{"formula": "RhIn₂", "sg": "Cmc2₁", "case": "-3% uniaxial deformation along [001]", "xc": "PBEsol", "mean density of states in a window of roughly ±0.2 eV centred on EF [states/eV per atom]": 0.453, "total energy per atom referenced to zero strain [meV atom⁻¹]": 3.416, "σ (uniaxial, tension positive) [GPa]": -1.675}
{"formula": "Hf2MnN", "sg": "Cmcm", "xc": "HSE06", "mean density of states in a window of roughly ±0.2 eV centred on EF [states/eV per atom]": 0.323, "spin polarization near the Fermi level [%]": -21.84, "maximum local spin moment [μ_B]": 4.226}